Relaxed structures from a DFT study of Cd on In's site at the In core of the 90° Shockley partial in InP (F-43m)

They can include metastable forms and reference structures, such as a clean host or a free molecule. Learned potentials proposed many of the starting structures, and made any amorphous part.

The defect in the dipole's cell (CdIn287P288, charge -1), relaxed in r2SCAN:
576
Lattice="20.4103 -20.5032 0.021 22.9027 20.5032 -0.0398 0 0 16.707" pbc="T T T"
P 11.418 -10.661 0.025
P 18.674 -10.673 0.006
P 21.137 -7.26 0.004
P 28.302 -7.265 0.001
In 8.959 -6.351 0.026
In 23.545 -6.397 0
In 30.7 -6.432 0.023
P 30.781 -3.864 0.01
P 37.69 -3.928 -0.001
P 8.859 -3.799 0.024
P 16.489 -3.833 -0.002
P 23.696 -3.835 -0.003
In 3.957 -2.978 0.005
In 18.927 -2.984 -0.004
In 1.109 0.428 0.002
In 8.197 0.391 0.039
P 36.878 2.94 -0.006
P 22.076 2.991 -0.012
In 17.376 3.899 -0.005
In 24.49 3.868 -0.013
P 17.443 6.445 0.004
P 24.602 6.423 -0.006
P 31.886 6.365 0.04
In 19.832 7.283 -0.005
In 27.022 7.272 0.001
In 34.309 7.263 -0.006
P 12.646 9.791 -0.015
P 19.841 9.835 0.003
P 27.056 9.832 -0.005
In 15.039 10.625 0.031
In 22.236 10.696 -0.009
In 29.476 10.695 0.011
P 22.18 13.253 -0.015
P 29.443 13.255 -0.012
In 17.389 14.026 -0.004
In 24.586 14.107 -0.021
In 19.636 17.495 -0.031
P 3.53 -0.439 0.066
In 31.868 3.788 0.114
P 15.003 13.175 0.088
In 14.531 0.589 0.198
In 33.183 -3.085 0.289
P 33.932 -0.614 0.902
In 12.056 0.589 1.508
P 36.004 -0.626 1.743
P 12.748 -3.7 1.937
In 12.675 -6.252 2.02
P 30.053 -0.495 2.007
In 25.388 0.448 1.991
In 40.848 0.451 2.04
P 11.429 3.05 2.006
In 6.762 3.888 2.034
In 13.792 3.941 2.047
In 9.066 7.277 2.029
In 23.222 17.513 2.049
P 22.839 20.06 2.047
P 17.624 -17.504 2.09
In 20.037 -16.646 2.095
P 19.913 -14.092 2.093
P 27.083 -14.065 2.066
In 15.032 -13.256 2.099
In 22.321 -13.24 2.091
P 15.035 -10.68 2.096
P 22.285 -10.683 2.088
P 29.447 -10.681 2.076
In 31.857 -9.901 2.087
In 17.461 -9.813 2.095
In 24.685 -9.822 2.088
In 10.218 -9.74 2.118
P 31.843 -7.361 2.093
P 24.72 -7.265 2.086
P 10.233 -7.162 2.112
P 17.514 -7.249 2.101
In 19.938 -6.399 2.093
In 27.119 -6.421 2.085
P 27.228 -3.862 2.076
P 5.202 -3.817 2.102
P 20.097 -3.839 2.099
In 36.512 -3.14 2.103
In 22.519 -2.966 2.08
In 29.622 -3.037 2.094
In 15.238 -2.921 2.053
P 15.908 -0.437 2.116
P 22.95 -0.425 2.057
In 4.791 0.426 2.131
In 18.272 0.423 2.104
P 4.394 2.974 2.07
P 18.511 2.983 2.081
P 25.712 2.995 2.062
In 35.546 3.729 2.081
In 28.165 3.829 2.073
In 20.899 3.853 2.082
P 35.509 6.324 2.07
P 21.007 6.412 2.085
P 28.246 6.396 2.082
P 13.842 6.479 2.079
In 30.679 7.249 2.132
In 16.245 7.263 2.092
In 23.405 7.282 2.084
P 16.245 9.811 2.115
P 23.435 9.841 2.082
P 30.709 9.827 2.098
In 18.635 10.663 2.093
In 25.846 10.7 2.082
P 18.583 13.217 2.094
P 25.806 13.26 2.071
In 20.969 14.088 2.076
In 28.225 14.129 2.08
P 20.833 16.644 2.058
In 34.223 -6.54 2.223
In 7.636 -2.934 2.164
P 7.235 -0.385 2.252
P 33.035 2.889 2.252
P 34.164 -4.001 2.409
In 32.354 0.421 2.652
P 12.365 -0.446 3.846
In 28.832 0.432 4.039
In 37.084 0.431 3.993
Cd 11.592 -2.916 4.102
P 26.449 -0.437 4.13
P 39.562 -0.435 4.057
P 14.938 2.991 4.12
P 7.882 3.093 4.141
In 39.29 3.844 4.131
In 10.272 3.932 4.108
P 10.256 6.479 4.119
P 24.429 16.65 4.143
In 19.635 17.528 4.134
P 21.229 -17.518 4.181
In 23.633 -16.663 4.183
P 16.277 -14.101 4.18
P 23.507 -14.107 4.179
In 25.904 -13.254 4.171
In 18.698 -13.241 4.179
P 11.421 -10.67 4.196
P 18.676 -10.682 4.177
P 25.854 -10.7 4.174
In 28.25 -9.873 4.169
In 21.089 -9.828 4.176
In 13.832 -9.743 4.172
P 21.139 -7.269 4.174
P 28.248 -7.33 4.174
P 13.851 -7.167 4.15
In 30.659 -6.593 4.187
In 23.542 -6.401 4.171
In 16.298 -6.347 4.182
In 9.008 -6.213 4.196
P 30.642 -4.068 4.166
P 37.7 -3.902 4.205
P 16.417 -3.787 4.188
P 23.687 -3.844 4.166
P 9.021 -3.64 4.207
In 3.934 -2.992 4.186
In 18.879 -2.962 4.177
In 26.09 -2.984 4.161
P 3.537 -0.447 4.175
P 19.364 -0.432 4.233
In 1.137 0.434 4.151
In 14.704 0.419 4.188
In 21.789 0.435 4.176
P 22.089 2.988 4.165
P 29.36 2.951 4.184
P 36.849 2.974 4.15
In 17.32 3.839 4.162
In 24.504 3.857 4.155
P 17.414 6.398 4.18
P 24.616 6.419 4.165
P 31.882 6.358 4.244
In 12.652 7.286 4.168
In 19.806 7.253 4.173
In 27.033 7.281 4.167
In 34.312 7.251 4.164
P 12.639 9.828 4.174
P 19.828 9.81 4.177
P 27.075 9.846 4.166
In 15.048 10.613 4.211
In 22.223 10.68 4.171
In 29.496 10.732 4.176
P 22.171 13.237 4.164
P 29.495 13.303 4.161
In 17.392 14.044 4.189
In 24.575 14.096 4.158
In 31.852 3.781 4.333
P 15.024 13.154 4.265
In 8.384 0.567 4.378
In 32.927 -3.123 4.489
P 32.255 -0.633 5.128
In 10.894 0.566 5.614
P 30.177 -0.629 5.949
P 36.121 -0.499 6.138
In 40.819 0.436 6.148
In 29.583 -3.123 6.239
In 7.597 -2.944 6.246
In 25.36 0.462 6.246
P 11.431 3.032 6.173
In 20.89 3.839 6.25
In 13.817 3.856 6.218
In 28.131 3.86 6.246
P 13.835 6.417 6.239
In 9.067 7.273 6.22
P 25.796 13.242 6.246
In 20.97 14.095 6.25
In 28.213 14.106 6.241
P 20.829 16.655 6.227
In 23.219 17.524 6.229
P 22.847 20.075 6.194
P 17.6 -17.515 6.262
In 20.021 -16.659 6.267
P 19.902 -14.101 6.27
P 27.083 -14.07 6.273
In 22.313 -13.25 6.268
In 15.073 -13.213 6.268
P 22.277 -10.691 6.267
P 29.448 -10.681 6.26
P 15.051 -10.65 6.254
In 31.852 -9.879 6.288
In 17.477 -9.804 6.263
In 24.676 -9.83 6.259
In 10.22 -9.746 6.282
P 24.706 -7.275 6.262
P 31.843 -7.337 6.3
P 10.233 -7.168 6.273
P 17.526 -7.247 6.254
In 19.948 -6.398 6.26
In 27.107 -6.449 6.264
In 12.678 -6.263 6.275
P 27.191 -3.895 6.261
P 5.177 -3.847 6.273
P 20.103 -3.843 6.251
P 12.74 -3.71 6.274
In 22.524 -2.975 6.256
In 36.504 -3.047 6.277
In 15.213 -2.916 6.307
P 6.997 -0.443 6.309
P 22.957 -0.436 6.262
In 4.636 0.421 6.295
In 18.114 0.427 6.307
P 4.385 2.981 6.257
P 18.488 2.976 6.255
P 25.693 3.006 6.254
In 6.764 3.88 6.253
In 35.639 3.851 6.28
P 21.001 6.401 6.259
P 28.236 6.418 6.264
P 35.558 6.41 6.254
In 16.229 7.244 6.27
In 23.403 7.268 6.252
In 30.666 7.275 6.308
P 16.24 9.796 6.298
P 23.432 9.827 6.257
P 30.704 9.845 6.271
In 18.633 10.648 6.266
In 25.843 10.684 6.254
P 18.591 13.201 6.267
In 34.234 -6.53 6.368
P 15.662 -0.375 6.408
P 33.22 2.944 6.433
P 34.189 -3.985 6.486
In 33.844 0.469 6.823
P 10.585 -0.437 8.009
In 11.289 -2.912 8.241
In 29.13 0.439 8.192
In 37.359 0.408 8.171
In 25.896 -13.205 8.345
P 25.872 -10.654 8.349
In 28.276 -9.821 8.345
P 13.898 -7.235 8.331
P 16.49 -3.836 8.343
P 23.695 -3.835 8.347
In 26.1 -2.958 8.342
P 19.369 -0.45 8.344
P 39.744 -0.451 8.281
P 26.646 -0.43 8.26
In 21.768 0.441 8.329
P 36.878 2.94 8.347
P 7.935 2.975 8.321
P 22.076 2.991 8.343
P 29.394 2.98 8.312
P 15.001 3.108 8.332
In 10.295 3.888 8.269
In 17.375 3.897 8.345
In 24.49 3.868 8.341
In 39.293 3.858 8.324
P 10.253 6.44 8.301
P 24.602 6.423 8.348
In 12.654 7.246 8.325
In 19.831 7.282 8.349
In 34.309 7.262 8.347
P 12.646 9.791 8.34
P 27.055 9.831 8.349
In 22.235 10.695 8.345
P 22.18 13.253 8.34
P 29.443 13.254 8.339
In 24.585 14.107 8.334
P 24.444 16.663 8.32
In 19.636 17.495 8.323
P 21.218 -17.52 8.357
In 23.619 -16.66 8.36
P 16.28 -14.088 8.36
P 23.511 -14.099 8.356
In 18.702 -13.233 8.36
P 11.418 -10.662 8.375
P 18.674 -10.673 8.356
In 13.847 -9.795 8.356
In 21.089 -9.82 8.355
P 21.136 -7.26 8.354
P 28.302 -7.265 8.354
In 8.959 -6.353 8.363
In 16.331 -6.387 8.351
In 23.544 -6.397 8.352
In 30.7 -6.431 8.376
P 30.781 -3.864 8.362
P 37.69 -3.929 8.353
P 8.853 -3.802 8.363
In 3.955 -2.978 8.366
In 18.929 -2.985 8.351
P 3.533 -0.438 8.418
In 1.111 0.428 8.356
In 8.199 0.394 8.376
P 17.442 6.444 8.357
P 31.885 6.365 8.394
In 27.022 7.272 8.354
P 19.841 9.834 8.357
In 15.039 10.624 8.386
In 29.476 10.695 8.36
P 15.003 13.175 8.442
In 17.389 14.026 8.351
In 14.551 0.589 8.539
In 31.868 3.788 8.468
In 33.183 -3.085 8.642
P 33.931 -0.614 9.255
In 12.057 0.587 9.805
P 36.003 -0.626 10.097
P 12.755 -3.715 10.29
In 25.391 0.449 10.344
P 17.624 -17.504 10.442
In 20.038 -16.646 10.447
P 19.913 -14.092 10.445
P 27.082 -14.063 10.419
In 22.321 -13.241 10.443
P 15.039 -10.688 10.449
P 22.285 -10.683 10.44
P 29.446 -10.68 10.43
In 31.856 -9.901 10.441
In 17.465 -9.819 10.448
In 24.685 -9.822 10.441
P 31.842 -7.361 10.446
P 24.72 -7.265 10.438
In 19.944 -6.401 10.446
In 27.119 -6.421 10.438
In 12.681 -6.29 10.383
P 27.228 -3.862 10.428
In 22.525 -2.966 10.433
In 29.622 -3.037 10.447
In 15.28 -2.932 10.41
P 30.054 -0.495 10.36
P 22.953 -0.425 10.411
In 40.848 0.451 10.393
P 4.393 2.975 10.423
P 11.427 3.035 10.361
P 18.508 2.982 10.435
P 25.713 2.996 10.416
In 35.546 3.728 10.434
In 28.166 3.83 10.427
In 6.76 3.89 10.382
In 13.788 3.937 10.399
In 20.898 3.853 10.436
P 35.509 6.323 10.423
P 21.006 6.412 10.439
P 28.246 6.397 10.436
P 13.84 6.474 10.434
In 9.065 7.278 10.381
In 16.244 7.26 10.446
In 23.405 7.283 10.438
P 23.438 9.842 10.436
In 18.633 10.661 10.447
In 25.849 10.703 10.436
P 18.582 13.215 10.449
P 25.813 13.264 10.426
In 20.968 14.087 10.431
In 28.232 14.134 10.43
P 20.832 16.644 10.413
In 23.22 17.513 10.406
P 22.839 20.06 10.4
In 15.033 -13.263 10.453
In 10.22 -9.751 10.469
P 17.52 -7.254 10.452
P 10.235 -7.169 10.455
P 5.223 -3.811 10.461
P 20.105 -3.841 10.45
In 36.511 -3.139 10.456
In 7.655 -2.914 10.489
P 15.907 -0.442 10.469
In 4.792 0.427 10.482
In 18.278 0.422 10.459
In 30.68 7.249 10.486
P 16.244 9.808 10.469
P 30.709 9.828 10.45
In 34.222 -6.54 10.576
P 7.245 -0.374 10.601
P 33.035 2.888 10.605
P 34.164 -4.001 10.763
In 32.354 0.421 11.006
P 12.317 -0.414 12.205
In 37.084 0.431 12.346
In 11.656 -2.885 12.445
P 39.562 -0.435 12.41
In 28.833 0.433 12.392
P 21.229 -17.517 12.534
In 23.632 -16.662 12.536
P 16.278 -14.105 12.534
P 23.507 -14.106 12.532
In 25.903 -13.254 12.525
In 18.699 -13.244 12.533
P 11.423 -10.673 12.55
P 18.678 -10.685 12.531
P 25.853 -10.7 12.527
In 28.249 -9.872 12.522
In 13.838 -9.761 12.527
In 21.092 -9.829 12.53
P 21.142 -7.271 12.528
P 28.247 -7.329 12.527
P 13.864 -7.181 12.506
In 30.658 -6.593 12.541
In 16.313 -6.36 12.537
In 23.545 -6.402 12.525
In 9.039 -6.228 12.549
P 30.641 -4.068 12.52
P 16.437 -3.798 12.544
P 23.691 -3.845 12.52
In 3.942 -2.988 12.54
In 18.901 -2.964 12.531
In 26.093 -2.983 12.515
P 3.54 -0.445 12.527
P 26.451 -0.436 12.483
In 1.137 0.434 12.504
In 14.715 0.395 12.545
In 21.793 0.437 12.53
P 14.924 2.972 12.473
P 22.09 2.99 12.518
P 29.36 2.952 12.537
P 36.85 2.973 12.504
P 7.877 3.102 12.494
In 17.311 3.827 12.516
In 39.291 3.841 12.484
In 10.269 3.933 12.459
In 24.506 3.86 12.508
P 17.408 6.389 12.533
P 24.619 6.423 12.518
P 10.255 6.479 12.471
In 19.802 7.249 12.526
In 34.313 7.246 12.518
In 12.652 7.285 12.521
In 27.037 7.287 12.52
P 12.639 9.828 12.527
P 19.828 9.807 12.531
P 27.083 9.855 12.519
In 22.223 10.679 12.525
In 29.506 10.742 12.53
P 22.174 13.237 12.518
P 29.512 13.321 12.514
In 17.39 14.044 12.542
In 24.577 14.097 12.512
P 24.436 16.652 12.497
In 19.633 17.528 12.488
P 37.699 -3.902 12.558
P 9.069 -3.625 12.554
P 19.366 -0.432 12.588
P 31.882 6.358 12.598
In 15.047 10.612 12.565
P 15.023 13.153 12.618
In 8.369 0.581 12.735
In 31.852 3.78 12.687
In 32.926 -3.123 12.842
P 32.255 -0.633 13.482
In 10.851 0.582 14.019
P 30.177 -0.629 14.303
P 36.121 -0.499 14.491
In 40.819 0.436 14.501
P 11.431 3.039 14.525
P 22.847 20.075 14.546
P 17.601 -17.516 14.616
In 20.021 -16.659 14.621
P 19.903 -14.102 14.624
P 27.082 -14.069 14.627
In 22.313 -13.251 14.622
In 15.075 -13.218 14.622
P 15.056 -10.656 14.61
P 22.277 -10.691 14.622
P 29.447 -10.68 14.613
In 31.851 -9.879 14.641
In 10.222 -9.754 14.638
In 17.48 -9.808 14.618
In 24.676 -9.83 14.613
P 17.532 -7.251 14.612
P 24.707 -7.275 14.617
P 10.235 -7.171 14.636
In 19.954 -6.4 14.615
In 27.107 -6.449 14.619
In 12.679 -6.29 14.621
P 27.192 -3.894 14.616
P 5.203 -3.84 14.619
P 20.111 -3.846 14.609
P 12.744 -3.71 14.621
In 29.583 -3.123 14.593
In 22.53 -2.975 14.611
In 36.503 -3.047 14.63
In 7.623 -2.923 14.627
P 22.96 -0.436 14.615
In 25.362 0.463 14.6
P 4.384 2.981 14.611
P 18.486 2.977 14.608
P 25.694 3.008 14.607
In 20.889 3.84 14.602
In 6.762 3.88 14.613
In 13.822 3.853 14.577
In 28.132 3.861 14.599
In 35.639 3.85 14.633
P 13.834 6.414 14.591
P 21.002 6.402 14.612
P 28.236 6.42 14.617
P 35.558 6.409 14.609
In 16.228 7.243 14.624
In 9.066 7.274 14.572
In 23.404 7.27 14.605
P 23.435 9.83 14.61
P 30.704 9.847 14.626
In 18.632 10.647 14.619
In 25.847 10.688 14.607
P 18.59 13.2 14.62
P 25.803 13.247 14.598
In 20.969 14.095 14.602
In 28.221 14.111 14.597
P 20.828 16.655 14.578
In 23.218 17.525 14.579
P 31.842 -7.337 14.653
In 34.233 -6.53 14.721
In 15.25 -2.914 14.658
P 6.996 -0.434 14.669
In 4.629 0.421 14.652
In 18.118 0.428 14.662
In 30.667 7.276 14.662
P 16.24 9.794 14.65
P 34.188 -3.985 14.84
P 15.66 -0.374 14.77
P 33.22 2.944 14.786
In 33.844 0.469 15.177
P 10.591 -0.434 16.395
In 29.13 0.439 16.546
In 37.36 0.408 16.524
In 11.298 -2.908 16.644
P 39.744 -0.451 16.634
P 26.646 -0.43 16.614
In 10.293 3.892 16.626
P 21.218 -17.52 16.711
In 23.619 -16.66 16.716
P 16.28 -14.088 16.717
P 23.511 -14.1 16.71
In 18.702 -13.233 16.715
In 25.897 -13.205 16.7
P 25.872 -10.654 16.703
In 13.846 -9.792 16.705
In 21.089 -9.82 16.71
In 28.276 -9.822 16.699
P 13.897 -7.231 16.682
In 16.331 -6.384 16.704
In 26.1 -2.958 16.697
P 19.37 -0.45 16.697
In 21.769 0.442 16.682
P 7.935 2.973 16.677
P 29.394 2.98 16.665
P 15.004 3.105 16.687
In 39.293 3.858 16.679
P 10.252 6.443 16.652
In 12.655 7.246 16.678
P 24.446 16.663 16.666
